First-principles data

Compound & Symmetry & Case & Theory & Remark & Result \\
\hline
ZnMn2SnO6 & R3 & - & r²SCAN+rVV10 & - & computed widest gap near the Fermi level 0.754 eV; computed gap between filled and empty levels 0.310 eV \\
Na2YScSe4 & P2/m & - & vdW-DF3-opt1 & - & computed widest gap near the Fermi level 1.511 eV; computed gap between filled and empty levels 1.511 eV \\
Ti$_{2}$Si$_{3}$C$_{5}$ & No. 44 & neutral C monovacancy (next to 1 Si and 3 Ti), 50 atoms/cell & DFT-PBEsol & - & computed widest gap near the Fermi level 0.727 eV; computed gap between filled and empty levels 0.000 eV \\
WV$_{2}$HfO$_{10}$ & No. 75 & - & DD-RSH-CAM & - & computed widest gap near the Fermi level 3.492 eV; computed gap between filled and empty levels 3.492 eV \\
In$_{3}$Sc$_{2}$N$_{5}$ & No. 160 & neutral Sc monovacancy (site 2 of 2), 30 atoms/cell & hybrid DFT (HSE06) & doubtful: the k-mesh, or the interpolation on it, may be too coarse & computed widest gap near the Fermi level 0.344 eV; computed gap between filled and empty levels 0.344 eV \\
Al$_{3}$Ga$_{4}$InSe$_{8}$ & No. 156 & neutral In-on-Ga antisite (site 1 of 4), 64 atoms/cell & rVV10 & - & computed widest gap near the Fermi level 0.641 eV; computed gap between filled and empty levels 0.641 eV \\
AgVF6 & C2/m & - & hybrid DFT (HSE06) & - & computed widest gap near the Fermi level 2.066 eV; computed gap between filled and empty levels 2.066 eV \\
monazite-type CaSeO$_{4}$ & No. 14 & neutral Ca monovacancy, 24 atoms/cell & B3LYP & doubtful: a hybrid seldom loses a moment, so this one has probably kept a false state from its start & computed widest gap near the Fermi level 3.263 eV; computed gap between filled and empty levels 0.000 eV; net spin moment of the cell 0.001 μB; largest spin moment on one atom 0.546 μB \\